Formula  Symmetry  System  observed  Theory  Result
SrPbSn₂O₆  R3, #146  under uniaxial strain of -0.8% in the [0001] direction  -  HSE06  computed smallest direct gap 3.861 eV
AgInTe₂ (silver indium telluride)  I4̄2m, #121  biaxial ε_∥ = -1%, (110) plane  unstrained AgInTe2 (I-42d): smallest direct gap = 1.12 eV (300 K, absorption)  GW (G0W0 from r²SCAN)  computed smallest direct gap 1.841 eV
BaBi₂Al₂O₇  R32, #155  +1.5% biaxial (0001) strain at constant perpendicular cell length  -  HSE06  computed smallest direct gap 4.800 eV; energy relative to the unstrained cell 3.916 meV/atom; mean in-plane stress, positive in tension 2.285 GPa
Hf3TeSe8  R-3m  -  -  HSE12  computed smallest direct gap 1.923 eV